{"formula": "gaseous SiFClBrI", "case": "name: bromochlorofluoroiodosilane", "xc": "ωB97M-V//ωB97X-D3(BJ)", "excess-electron orbital RMS radius (optimised anion) [angstrom]": 2.5}